Calculated properties

crystal  system  functional  remark  result
oxygen vacancy in amorphous In–Ga–Zn–O (In:Ga:Zn = 3:1:1)  simulation cell of 168 atoms, sample ID 6  HSE06 + transition-state theory with r2SCAN prefactors  a learned potential made the glass; not checked against measurements  common logarithm of the defect's diffusion coefficient in cm² s⁻¹, charge state +2, 100 °C -22.8
interstitial H in amorphous Sn-Zn oxide (Sn:Zn = 1:2)  154-atom sample no. 2  HSE06 (relaxed in HSE06) + transition-state theory with r2SCAN prefactors  a learned potential made the glass; the activation energy is too high, to judge by measurements on In-Ga-Zn oxides  trap-limited defect diffusivity at 100 °C as log10(D in cm²/s), E<sub>F</sub> at the CBM, trapping in charge state -1 -16.0; trap-limited defect diffusivity at 200 °C as log10(D in cm²/s), E<sub>F</sub> at the CBM, trapping in charge state -1 -12.6; trap-limited defect diffusivity at 300 °C as log10(D in cm²/s), E<sub>F</sub> at the CBM, trapping in charge state -1 -10.4; trap-limited defect diffusivity at 400 °C as log10(D in cm²/s), E<sub>F</sub> at the CBM, trapping in charge state -1 -8.9
V_O in a-In-Zn-O (In:Zn = 1:3)  simulation cell of 153 atoms, sample ID 1  r2SCAN + transition-state theory  a learned potential made the glass; not checked against measurements; corrected for the glass's own relaxation  common logarithm of the defect's diffusion coefficient in cm² s⁻¹, charge state +2, 100 °C -20.3; common logarithm of the defect's diffusion coefficient in cm² s⁻¹, charge state +2, 200 °C -16.2; common logarithm of the defect's diffusion coefficient in cm² s⁻¹, charge state +2, 300 °C -13.7; common logarithm of the defect's diffusion coefficient in cm² s⁻¹, charge state +2, 400 °C -12.0
V_O in a-Ga-Zn-O (Ga:Zn = 1:5)  simulation cell of 150 atoms, sample ID 1  HSE06 (relaxed in HSE06) + transition-state theory with r2SCAN prefactors  a learned potential made the glass; not checked against measurements  trap-limited defect diffusivity at 100 °C as log10(D in cm²/s), E<sub>F</sub> at the CBM, trapping in charge state 0 -20.8; trap-limited defect diffusivity at 200 °C as log10(D in cm²/s), E<sub>F</sub> at the CBM, trapping in charge state 0 -16.7; trap-limited defect diffusivity at 300 °C as log10(D in cm²/s), E<sub>F</sub> at the CBM, trapping in charge state 0 -14.1; trap-limited defect diffusivity at 400 °C as log10(D in cm²/s), E<sub>F</sub> at the CBM, trapping in charge state 0 -12.2
interstitial H in amorphous In-Ga-Zn oxide (In:Ga:Zn = 5:1:6)  162-atom sample no. 6  HSE06 + transition-state theory with r2SCAN prefactors  a learned potential made the glass; the activation energy is too high, to judge by measurements  common logarithm of the defect's diffusion coefficient in cm² s⁻¹, charge state +1, 100 °C -13.8; common logarithm of the defect's diffusion coefficient in cm² s⁻¹, charge state +1, 200 °C -11.3; common logarithm of the defect's diffusion coefficient in cm² s⁻¹, charge state +1, 300 °C -9.7; common logarithm of the defect's diffusion coefficient in cm² s⁻¹, charge state +1, 400 °C -8.6
a-In-W-Zn-O (In:W:Zn = 3:1:2) containing an H_i defect  sample average  HSE06 (relaxed in HSE06) + transition-state theory with r2SCAN prefactors  a learned potential made the glass; the activation energy is too high, to judge by measurements on In-Ga-Zn oxides  trap-limited defect diffusivity at 100 °C as log10(D in cm²/s), E<sub>F</sub> at the CBM, trapping in charge state -1 -22.2; trap-limited defect diffusivity at 200 °C as log10(D in cm²/s), E<sub>F</sub> at the CBM, trapping in charge state -1 -17.8; trap-limited defect diffusivity at 300 °C as log10(D in cm²/s), E<sub>F</sub> at the CBM, trapping in charge state -1 -14.9; trap-limited defect diffusivity at 400 °C as log10(D in cm²/s), E<sub>F</sub> at the CBM, trapping in charge state -1 -12.8
oxygen vacancy in amorphous In–Ga–Zn–O (In:Ga:Zn = 1:1:4)  simulation cell of 156 atoms, sample ID 4  HISS + transition-state theory with r2SCAN prefactors  a learned potential made the glass; not checked against measurements; corrected for the glass's own relaxation  common logarithm of the defect's diffusion coefficient in cm² s⁻¹, charge state +2, 100 °C -21.7; common logarithm of the defect's diffusion coefficient in cm² s⁻¹, charge state +2, 200 °C -17.4; common logarithm of the defect's diffusion coefficient in cm² s⁻¹, charge state +2, 300 °C -14.6; common logarithm of the defect's diffusion coefficient in cm² s⁻¹, charge state +2, 400 °C -12.6
H at an interstitial site in amorphous In-Ga oxide (In:Ga = 1:2 at. ratio)  simulation cell of 180 atoms, sample ID 1  HISS + transition-state theory with r2SCAN prefactors  a learned potential made the glass; the activation energy is too high, to judge by measurements  trap-limited defect diffusivity at 100 °C as log10(D in cm²/s), E<sub>F</sub> at the CBM, trapping in charge state -1 -21.0; trap-limited defect diffusivity at 200 °C as log10(D in cm²/s), E<sub>F</sub> at the CBM, trapping in charge state -1 -16.9; trap-limited defect diffusivity at 300 °C as log10(D in cm²/s), E<sub>F</sub> at the CBM, trapping in charge state -1 -14.2; trap-limited defect diffusivity at 400 °C as log10(D in cm²/s), E<sub>F</sub> at the CBM, trapping in charge state -1 -12.4